Computed values

MnAl [#221] / WC / DOS near E_F (about ±0.4 eV): 0.977 states/eV per atom / degree of spin polarisation around E_F: -77.01 % / highest spin magnetic moment among all atomic sites: 1.835 μ_B; vs expt.: MnAl (τ, P4/mmm): ordered moment = 1.94 μB (for Mn)
PdCu3Ga3 [#176] / OFR2 (remark: doubtful: it includes the strain energy of another functional's geometry) / E_form: -0.21 eV atom⁻¹